Calculated properties

amorphous gallium zinc oxide with an atomic Ga:Zn ratio of 5:1, Ga atom (bonded to 4 O at 1.81 to 1.86 Å), defect-free, quenched sample 3
functional: r2SCAN meta-GGA
remark: such values missed their lab check; a learned potential made the glass
C_Q (e²qQ/h) of ⁷¹Ga: 12.9 MHz
EFG asymmetry parameter η: 0.22